Crystal	Space group	Method	Result	experimental value
rhombohedral Be₁₂C₃N₄	R3	PBE	density 2.54 g/cm³; energy above competing phases 91 meV/atom; cohesive energy 5.28 eV/atom	-
tetragonal Cs₂Mg₅Pb₃	I4/mmm	r²SCAN	density 5.12 g/cm³; energy above competing phases -26 meV/atom; cohesive energy 2.08 eV/atom; states at Fermi level 0.37 per eV per atom	-
orthorhombic CdPbPo₂	P2₁2₁2₁	r2SCAN+rVV10	density 8.70 g/cm³; cohesive energy 2.59 eV/atom	-
trigonal Eu₃BrCl₅	P3m1	r2SCAN+rVV10	density 4.67 g/cm³; energy above competing phases 44 meV/atom; cohesive energy 4.41 eV/atom	-
lonsdaleite Si	-	r²SCAN	density 2.31 g/cm³; energy above competing phases 13 meV/atom; cohesive energy 4.65 eV/atom	Si (cubic, Fd-3m): density 2.33 g/cm³ (298 K); Si (diamond structure, Fd-3m): cohesive energy 4.63 eV per atom
trigonal CaGaSn	P3m1	r2SCAN+rVV10	density 4.93 g/cm³; cohesive energy 3.45 eV/atom; states at Fermi level 0.329 per eV per atom	-
monoclinic NaLuW₂O₈	C2/c	PBEsol	density 7.66 g/cm³	-
orthorhombic LiSc₃Ni₂Sb₃	Imm2	r²SCAN	density 5.98 g/cm³; energy above competing phases 127 meV/atom; cohesive energy 4.23 eV/atom; states at Fermi level 0.29 per eV per atom	-
Cs2Zn3S4	Ibam	r2SCAN+rVV10	density 4.34 g/cm³; energy above competing phases -40 meV/atom; cohesive energy 3.29 eV/atom	density 4.22 g/cm³ (Cs2Mn3S4 type, directly measured density)
Sc5SnS4	R-3m	PBE	density 4.10 g/cm³; energy above competing phases 26 meV/atom; cohesive energy 5.23 eV/atom; states at Fermi level 0.57 per eV per atom	-
monoclinic LiBeH₃	C2/c	r²SCAN	density 0.81 g/cm³; energy above competing phases 15 meV/atom	-
cubic MgAu₂In	Fm3̄m	PBE	density 11.46 g/cm³; energy above competing phases 35 meV/atom; cohesive energy 2.86 eV/atom; states at Fermi level 0.28 per eV per atom	-
NiWO4	P2/c	r2SCAN+U	density 7.91 g/cm³; energy above competing phases -61 meV/atom	-
monoclinic La₂MnVO₆	P2₁/c	PBE	density 6.38 g/cm³; energy above competing phases 95 meV/atom; cohesive energy 6.39 eV/atom	-
Rh6Al7	R-3m	r²SCAN	density 7.37 g/cm³; energy above competing phases 23 meV/atom; cohesive energy 5.52 eV/atom; states at Fermi level 0.22 per eV per atom	-
hexagonal GdIr₂Pt₃	P6/mmm	r²SCAN	density 17.55 g/cm³; energy above competing phases 216 meV/atom; cohesive energy 6.33 eV/atom; states at Fermi level 1.02 per eV per atom	-